HSE06+D3 run on ZnMoO4 (P-1) (remark: D3 may have made this false) finished: ε(0) = 8.3 [experiment: static permittivity 8.67 (ceramic, microwave frequency)]
HSE06 hybrid DFT run on CdIn2S4 (Fd-3m) finished: unit-cell parameter a = 10.906 Å [experiment: a = 10.86 Å (spinel)]
HSE06, corrected for spin-orbit coupling run on α-O2Te finished: E_f = -0.91 eV/atom [experiment: formation enthalpy -77.1 kcal/mol (298 K)]
GGA-PBE run on spinel Cr2HgS4 finished: E_f = -0.58 eV/atom